Calculated properties

monoclinic HfO2 in P21/c, Al on Hf's site next to N on O's site, in its lowest form at each charge / HSE06 (remark: the pair may not be bound; its two charges lie on unlike sites or axes; not checked against measurements) / (2+/2-) thermodynamic transition level above the valence band edge: 2.42 eV / pressure coefficient of ε(+2/-2) − E_V: 0 meV/GPa / pressure coefficient of the depth of the (+2/-2) charge transition level below the conduction band edge: 0 meV/GPa